Calculated properties

reaction Ti(N(CH3)2)3Cp(g) + SiCl4(g) + 8 H2(g) → TiSi(s) + 3 HCN(g) + 8 CH4(g) + 4 HCl(g) by ωB97M-V with measured sublimation enthalpies and rev-vdW-DF2's formation energy of the solid (remark: this method missed its lab check) → ΔH(298 K) of reaction 0.35 eV
the reaction 2 Ni(iPr-dad)2(g) + SiHCl3(g) + 13 H2(g) → Ni2Si(s) + 16 C2H4(g) + 3 HCl(g) + 8 NH3(g), iPr-dad: 1,4-diisopropyl-1,4-diazabutadiene by ωB97M-V with measured sublimation enthalpies and rev-vdW-DF2's formation energy of the solid (remark: this method missed its lab check) → ΔH(298 K) of reaction 4.57 eV
the reaction Ni(iPr-amd)2(g) + Al(CH3)3(g) → NiAl(s) + 2 CH3CH(CH3)NC(CH3)NC(CH3)CH3(g) + 3/2 C2H4(g) + 5/2 H2(g), iPr-amd: N,N'-diisopropylacetamidinate by ωB97M-V with measured sublimation enthalpies and rev-vdW-DF2's formation energy of the solid (remark: this method missed its lab check) → ΔH(298 K) of reaction 0.88 eV
reaction Ti(N(CH3)2)3Cp(g) + 4 SiH3Cl(g) → TiSi2(s) + CpH(g) + 3 CH3NCH2(g) + 2 SiCl2(g) + 7 H2(g) by ωB97M-V with measured sublimation enthalpies and rev-vdW-DF2's formation energy of the solid (remark: this method missed its lab check) → ΔH(298 K) of reaction 5.58 eV